Task: estimate the r²SCAN+rVV10 with HSE06 band edges result for Cmcm ScSi(010) on P-4m2 InGaAs2(100) [zincblende (110)] (remark: this method failed a lab check: a barrier's change between two metals on one substrate).
Answer: electron barrier -0.04 eV and hole barrier 0.60 eV

Q: What does r²SCAN with HSE06 band edges give for a HfW2 contact to SiGe (110) (remark: this method failed its lab check)?
A: The electron barrier is 0.50 eV and the hole barrier is 0.53 eV.

Task: estimate the r²SCAN with HSE06 band edges result for a Mg2Au contact to Ge (111) (remark: this method failed its lab check).
Answer: electron barrier 0.64 eV and hole barrier 0.02 eV

Q: What does r²SCAN+rVV10 with HSE06 band edges give for α-Ga (100) on top of hexagonal MgTe (10-10) (remark: this method failed a lab check: a barrier's change between two metals on one substrate)?
A: The electron barrier is 1.49 eV and the hole barrier is 1.63 eV.

Q: What does r²SCAN+rVV10 with HSE06 band edges give for B2 TbMg (100) on top of orthorhombic Y3GaO6 (110) (remark: this method failed a lab check: a barrier's change between two metals on one substrate; 4f levels left out)?
A: The electron barrier is 1.21 eV and the hole barrier is 4.23 eV.

Task: estimate the r²SCAN+rVV10 with HSE06 band edges result for tetragonal NbPd3 (001) on top of rock-salt LuN (100) (remark: this method failed a lab check: a barrier's change between two metals on one substrate).
Answer: electron barrier -0.20 eV and hole barrier 1.26 eV

Task: estimate the r²SCAN+rVV10 with HSE06 band edges result for Fd-3m Bi2Ir2O7(111) on R-3m YOF(0001) (remark: this method failed a lab check: a barrier's change between two metals on one substrate).
Answer: electron barrier 3.01 eV and hole barrier 3.65 eV

Q: What does r²SCAN+rVV10 with HSE06 band edges give for La(111) on ScN(001) (rock salt structure)?
A: The electron barrier is -0.45 eV.

Task: estimate the r²SCAN+rVV10 with HSE06 band edges result for the Zn (0001)–rutile-type SiO2 (100) interface.
Answer: electron barrier 1.91 eV

Q: What does r²SCAN+rVV10 with HSE06 band edges give for marcasite-type CuSe2 (101) on top of orthorhombic RuAs2 (101) (remark: this method failed a lab check: a barrier's change between two metals on one substrate)?
A: The electron barrier is 0.58 eV and the hole barrier is 0.42 eV.

Task: estimate the r²SCAN+rVV10 with HSE06 band edges result for rhombohedral Ni3Se2 (10-11) on top of orthorhombic Zn2SnO4 (001) [spinel (100)] (remark: this method failed a lab check: a barrier's change between two metals on one substrate).
Answer: electron barrier 0.49 eV and hole barrier 2.32 eV

Q: What does r²SCAN with HSE06 band edges give for a NiP contact to GaP (110) (remark: this method failed its lab check)?
A: The electron barrier is 1.22 eV and the hole barrier is 1.01 eV.